DFT results

Q: What does DFT (PBEsol) give for ScAl₂N₃ (P3m1)?
A: The computed band gap is 2.84 eV.